DFT results

According to hybrid DFT (HSE06), FeSnSbO<sub>6</sub> (space group P-31c, no. 163) has a maximum absolute local magnetic moment on Fe (atomic-sphere integration) of 4.15 μ_B.
According to r²SCAN+U+rVV10, Na<sub>2</sub>V<sub>3</sub>Br<sub>8</sub> (space group R-3m, no. 166) has a conduction-band density-of-states effective mass of 3.6 mₑ, a N<sub>c</sub> at room temperature of 1.7e+20 cm^-3, an energy offset of the next same-spin conduction band of 0.02 eV, a hole effective mass m<sub>h</sub>* of 18 mₑ, a hole DOS effective mass of 9.5 mₑ and a 300 K effective density of valence-band states N<sub>V</sub> of 7.4e+20 cm^-3.
According to DFT (r2SCAN), ZrAuGe2 (space group I4/mmm) has an E<sub>f</sub> of -0.42 eV per atom.
According to DFT (r2SCAN), WCrMn (space group Imma, no. 74) has an E<sub>f</sub> of 0.20 eV per atom.